Computed values

## InGa2Al2Sb5 (Cm), Pb substituting for Ga (site 1 of 2), 1 in 6
r2SCAN+rVV10 results
remark: doubtful
energy of substitution: 1.19 eV

## HfGaAl2 (I4/mmm), Cd substituting for Al, 1 in 18
DFT (PBEsol) results
density of electronic states g(E) within roughly 0.4 eV on either side of the Fermi level: 0.335 states/eV per atom

## La6In2CO (Fm-3m, no. 225)
SCAN+rVV10 results
density of electronic states g(E) within roughly 0.4 eV on either side of the Fermi level: 0.512 states/eV per atom

## matlockite-type BaFI (P4/nmm), (100) surface, 6.9 Å film
PBEsol+D3 results
electron affinity: 0.78 eV

## ZrCoPt2, (100)-oriented film, about 8 Å thick ({110} on the underlying tetragonal axes), with Ir for the outermost Co
DFT (LDA) results
remark: doubtful
electron work function: 4.23 eV

## Sn4SeSTe2 (Pm, no. 6)
DFT (LDA) results
average electron effective mass: 0.15 m₀

## Pt2AuZn6 (C2/m, no. 12), (100)-oriented surface, 8.1 Å film
DFT (PBEsol) results
density of electronic states g(E) within roughly 0.2 eV on either side of the Fermi level: 0.353 states/eV per atom

## SrMg2Pd (Cmcm, no. 63)
DFT (PBEsol) results
density of electronic states g(E) within roughly 0.4 eV on either side of the Fermi level: 0.548 states/eV per atom